Simulation summary

Crystal	Space group	Theory	Remark	Result
monoclinic NH$_{4}$HCO$_{2}$	Pc	r2SCAN+rVV10	-	electron density of states mass 2.1 m_e; effective density of conduction states at 300 K 7.6e+19 per cm³; distance to the next conduction band 0.27 eV; hole mass 3.0 m_e; hole density of states mass 3.7 m_e; effective density of valence states at 300 K 1.8e+20 per cm³
monoclinic GeNbTe$_{6}$	C2/m	r2SCAN+rVV10	-	states at the Fermi level 0.43 per eV per atom
monoclinic sodium strontium rhenium nitride NaSr$_{2}$ReN$_{4}$	P2$_{1}$/m	HSE	-	calculated least direct gap 3.18 eV; calculated band gap with spin-orbit coupling 3.19 eV; calculated least direct gap with spin-orbit coupling 3.19 eV
tetragonal lanthanum iridium platinum silicide La$_{2}$IrPt$_{3}$Si$_{4}$	P$\bar{4}$m2	r²SCAN	-	permittivity at 633 nm (ε1) 3.3; permittivity at 633 nm (ε2) 15
KHg2Br5	P21/m	r2SCAN+rVV10	-	nearest neighbours (Hg–Br) 2.46 Å; nearest neighbours (K–Br) 3.46 Å
rhombohedral potassium promethium indium chloride K$_{2}$PmInCl$_{6}$	R3	r2SCAN+rVV10	4f levels left out	energy above hull 87 meV/atom; density 2.77 g/cm³
C6H10O3N2·H2O	P1	HSE	-	calculated least direct gap 6.21 eV; calculated band gap with spin-orbit coupling 5.95 eV
orthorhombic ScMg$_{5}$In$_{2}$ intermetallic	Amm2	r²SCAN	-	permittivity at 633 nm (ε1) -14; permittivity at 633 nm (ε2) 23